Calculated properties

| Crystal | Symmetry | Method | Electronic DOS at the Fermi energy [per eV per atom] |
|---|---|---|---|
| Au3Ra4 | #12 | r2SCAN meta-GGA | 0.57 |